OH-terminated bixbyite In2O3(111) with a bridging OH density of 3.4 nm⁻², surface In atom (bonded to 5 O, and to N of the adsorbate; 1.6 Å below the adsorbate-free surface's top heavy atom) beside the adsorbed product of the step O-H* + SiH(NMe2)3 → O-SiH(NMe2)2* + HNMe2, coverage 0.56 per nm² | PBEsol ΔSCF on r2SCAN+rVV10 geometries (remark: its lab check passed, but had no case like this; its calibration, in a metal, may not carry over; the product may have lower forms) | In 3d5/2 core ionization energy (relative to the vacuum level of the surface with no adsorbate, calibrated using one experimental peak) 448.40 eV